Crystal & Case & Functional & Remark & Arrhenius activation energy Ea,des for desorption of the intact molecule, T = 250 °C [eV] & Base-10 logarithm of the rate constant for desorption of the intact molecule in s⁻¹ at 150 °C & Base-10 logarithm of the rate constant for desorption of the intact molecule in s⁻¹ at 250 °C & Base-10 logarithm of the rate constant for desorption of the intact molecule in s⁻¹ at 350 °C \\
\hline
a-HfO2 slab with 6.7 surface OH per nm² & tris(methylcyclopentadienyl)yttrium adsorbed on a full inhibitor layer of aniline (bound by aniline + OH* → C6H6N* + H2O; 4.2 per nm²), 1.19 nm² cell & transition-state theory on optB88-vdW//r2SCAN+rVV10 & not checked against measurements; one patch of a glass that a learned potential made; with estimated vibrations & 0.99 & 6.4 & 8.7 & 10.2 \\